Q: What does DFT (LDA) give for Mg5TiAl2 [C222]?
A: The total magnetic moment per atom is 0.00 Bohr magnetons per atom.

Task: estimate the hybrid DFT (HSE06) result for tetragonal Fe$_{5}$Al$_{4}$Si [#123] (-1.5% biaxial strain in the (110) plane) (remark: doubtful: it relaxed to a cell whose proportions differ from the given one's by over 8%).
Answer: total magnetic moment per atom 0.53 Bohr magnetons per atom

Task: estimate the hybrid DFT (HSE06) result for tetragonal FePdPt$_{2}$ [#123] (+1.5% uniaxial strain along [110], other dimensions held).
Answer: total magnetic moment per atom 1.27 Bohr magnetons per atom

Task: estimate the SCAN result for K2TaRuO6 [Fm-3m] (remark: not the ground state; doubtful: the run may have ended in a false, metastable or unconverged electronic or spin state).
Answer: total magnetic moment per atom 0.00 Bohr magnetons per atom

Task: estimate the WC result for cubic Sc$_{6}$TaVO$_{2}$ [#225].
Answer: total magnetic moment per atom 0.25 Bohr magnetons per atom

Q: What does hybrid DFT (HSE06) give for hexagonal VTe$_{2}$ [#187] (on the lattice of MoTe2)?
A: The total magnetic moment per atom is 0.33 Bohr magnetons per atom.

Task: estimate the DFT (r2SCAN) result for RuCuBi2O6 [R3] (remark: not the ground state).
Answer: total magnetic moment per atom 0.30 Bohr magnetons per atom

Q: What does LDA (VWN) give for cubic CoAl$_{7}$ [#225] (on the lattice of CoPd7)?
A: The total magnetic moment per atom is 0.00 Bohr magnetons per atom.

Q: What does DFT (r2SCAN) give for hexagonal Ce$_{2}$AuZnSi$_{2}$ [#187] (remark: doubtful: the cell isn't fully relaxed)?
A: The total magnetic moment per atom is 0.48 Bohr magnetons per atom.

Task: estimate the hybrid DFT (HSE06) result for cubic SrPbFeTaO$_{6}$ [#216] (remark: not the ground state).
Answer: total magnetic moment per atom 0.50 Bohr magnetons per atom

Task: estimate the DFT (r2SCAN) result for Rb2MoF4Br2 [I4/mmm].
Answer: total magnetic moment per atom 0.22 Bohr magnetons per atom

Q: What does mTASK give for rhombohedral YFeB$_{2}$O$_{6}$ [#148] (remark: not the ground state)?
A: The total magnetic moment per atom is 0.50 Bohr magnetons per atom.